compound; symmetry; method; volume [Å³ per atom]
tetragonal Cu2BeGeSe4; I-4; hybrid DFT (HSE06); 20.4